Simulation summary

platinum indium phosphide (Pt4InP) in P4/mmm / hybrid DFT (HSE06) / calculated band gap with SOC: 0.00 eV
copper gallium selenide (Cu2GaSe3) in Imm2 / DFT (r2SCAN) / L* (CIELAB colour): 49 / CIE a*: -6 / CIELAB yellow-blue coordinate b*: -11 / C* value in CIELAB color space: 12
Ba2 Cl1 Cr1 O3 in P4/nmm / r2SCAN+SOC / orbital moment μ_L of Cr for spins parallel to the c axis: -0.027 μ_B / orbital moment μ_L of Cr for spins parallel to the a axis: -0.027 μ_B
Bi2 Cu2 O4 S2 Zr1 in I4/mmm / DFT (r2SCAN) / energy above the convex hull: 40 meV per atom / cohesive energy of the solid: 4.75 eV atom⁻¹ / crystal density: 7.94 g/cm3 / DFT+SOC formation energy: -1.455 eV atom⁻¹
Ba5SiO4Br6 in C2/c / hybrid DFT (HSE06) / calculated direct gap E_g^dir: 5.79 eV / calculated band gap with SOC: 5.75 eV
CsAgMnTe3 in P21/m / r2SCAN+rVV10 / Cs-site V_zz: 6.52 ×10²¹ V/m² / η of the EFG at Cs: 0.54 / unsigned quadrupole coupling constant (QCC) of Cs: 0.541 MHz / maximum cesium nuclear quadrupole resonance (NQR) frequency: 0.112 MHz / Ag-site V_zz: -1.69 ×10²¹ V/m² / η of the EFG at Ag: 0.51
rubidium lanthanum dysprosium sulfide (Rb2LaDyS4) in P2/m / r2SCAN+rVV10 / electron mass parallel to the b-axis: 0.58 m_e / conduction-band effective mass along a: 0.60 m_e / electron effective mass perpendicular to the ab plane: 0.75 m_e
Bi1 Li1 Mg2 Na2 O6 in C2/m / DFT (r2SCAN) / Na-site V_zz: -0.47 ×10²¹ V/m² / η of the EFG at Na: 0.23 / unsigned quadrupole coupling constant (QCC) of Na: 1.19 MHz / maximum sodium nuclear quadrupole resonance (NQR) frequency: 0.599 MHz / Li-site V_zz: 0.062 ×10²¹ V/m² / η of the EFG at Li: 0.74
YAg2GaS4 in P1 / DFT (r2SCAN) / m*_DOS (electrons): 0.32 m_e / effective DOS N_c (T = 300 K): 4.6e+18 cm^-3 / energy separation to the next conduction band: 0.86 eV / hole effective mass: 1.3 m_e / hole density-of-states effective mass: 1.5 m_e / effective density of states in the valence band at 300 K: 4.7e+19 cm^-3
manganese copper antimonide (Mn2CuSb3) in P-4m2 / DFT (r2SCAN) / Mn-site V_zz: -1.81 ×10²¹ V/m² / η of the EFG at Mn: 0.34 / unsigned quadrupole coupling constant (QCC) of Mn: 14.5 MHz / maximum manganese nuclear quadrupole resonance (NQR) frequency: 4.24 MHz / Cu-site V_zz: 0.63 ×10²¹ V/m² / η of the EFG at Cu: 0.00
intermetallic FeCo6Zn in P-6m2 / DFT (r2SCAN) / real part of the dielectric function at 633 nm: -5.9 / imaginary permittivity ε″ at 633 nm: 26
intermetallic Sc4Ir5Ga in P4/mmm / DFT (r2SCAN) / elastic shear modulus: 77.3 GPa / Young's modulus: 204 GPa / transverse contraction ratio: 0.32 / crystal density: 12.6 g/cm3 / bulk modulus under hydrostatic loading: 191 GPa / A^U: 0.55